Formula  Symmetry  Method  Result
GaAlNSb  P3m1, trigonal  r²SCAN  average volume per atom 18.1 Å³ per atom
TaMoRuPt  Pmmm, orthorhombic  BEEF-vdW  density of states N(E) averaged over approximately EF ± 0.2 eV 0.781 states/eV per atom; mean magnitude of the group velocity on the Fermi surface 5.383 10⁵ m/s
TaAu₂Ga  Cmmm, orthorhombic  TM  density of states N(E) averaged over approximately EF ± 0.4 eV 0.480 states/eV per atom
ordered CaGa₂Se₂.₅S₁.₅  P1, triclinic  PET-MAD-S 1.6 (machine-learned potential)  bulk modulus 38 GPa